Q: What does DD-PBE0 on HSE06 geometries give for the F<sub>O</sub>–Al<sub>Ti</sub> complex in rutile (titanium dioxide) (charge -1, spin 1/2, about C1 symmetry, nucleus: Ti with 6 O at 1.98 to 2.04 Å, with the most spin) (remark: hardly checked against measurements for such a metal; much of the isotropic part may be the PAW potential's error; the orbital term is left out, and may be large)?
A: The isotropic hyperfine parameter a for ⁴⁷Ti is 21.9 MHz.

Q: What does r2SCAN on HSE06 geometries give for the Ti<sub>Si</sub>–O<sub>C</sub> complex in 4H-silicon carbide (P6<sub>3</sub>mc, No. 186) (4H polytype, charge +1, spin 1/2, on the hexagonal site of C and the quasi-cubic site of Si, about Cs symmetry, nucleus: Ti with 3 C at 2.00 to 2.14 Å and 1 O at 2.13 Å, part of the defect and with the most spin) (remark: transition-metal guests' couplings missed their lab check; much of the isotropic part may be the PAW potential's error; the orbital term is left out, and may be large; in a test radical the isotropic part was over 25% off the all-electron value)?
A: The isotropic hyperfine parameter a for ⁴⁷Ti is 19.3 MHz.

Q: What does PBEsol on HSE06 geometries give for the Mg<sub>Ti</sub>–F<sub>O</sub> complex in tetragonal strontium titanate (charge 0, spin 1/2, on the O site with 4 Sr and 2 Ti at a mean 2.49 Å, about C1 symmetry, nucleus: Ti with 6 O at 1.85 to 2.09 Å, 2.02 Å from the atom with the most spin) (remark: this charge is never the stable one; some of the distortion may be the host's own)?
A: The isotropic hyperfine parameter a for ⁴⁷Ti is 2.44 MHz, the dipolar hyperfine constant T for ⁴⁷Ti (A∥ = a<sub>iso</sub> + 2T) is -0.12 MHz, the C<sub>Q</sub>(⁴⁷Ti) is 17.5 MHz and the ∫(ρ↑ − ρ↓) dV over the atom's Voronoi cell is -0.022 electrons.

Task: estimate the PBEsol on HSE06 geometries result for the Zr<sub>Hf</sub>–Ti<sub>Hf</sub> complex in baddeleyite-type hafnium oxide (charge +1, spin 1/2, about C1 symmetry, nucleus: Ti with 7 O at 1.88 to 2.24 Å, part of the defect, 2.06 Å from the atom with the most spin) (remark: transition-metal guests' couplings missed their lab check; much of the isotropic part may be the PAW potential's error; the orbital term is left out, and may be large).
Answer: isotropic hyperfine parameter a for ⁴⁷Ti 2.02 MHz

Q: What does PBEsol on HSE06 geometries give for the Ti<sub>Mg</sub>–B<sub>Mg</sub> complex in magnesium oxide (charge -1, spin 1, about Cs symmetry, nucleus: Ti with 6 O at 2.08 to 2.28 Å and 1 B at 2.17 Å, part of the defect and with the most spin) (remark: transition-metal guests' couplings missed their lab check; much of the isotropic part may be the PAW potential's error; the orbital term is left out, and may be large)?
A: The isotropic hyperfine parameter a for ⁴⁷Ti is 21.6 MHz.

Task: estimate the DD-PBE0 on HSE06 geometries result for the Ti<sub>Hf</sub>–Al<sub>Zr</sub> complex in HZO (Pc, No. 7) (polar orthorhombic phase, Hf and Zr in alternate (001) planes, charge 0, spin 1/2, about C1 symmetry, nucleus: Ti with 7 O at 1.89 to 2.60 Å, part of the defect, 3.21 Å from the atom with the most spin) (remark: transition-metal guests' couplings missed their lab check; a lower, rearranged state exists).
Answer: isotropic hyperfine parameter a for ⁴⁷Ti 0.25 MHz and dipolar hyperfine constant T for ⁴⁷Ti (A∥ = a<sub>iso</sub> + 2T) -0.15 MHz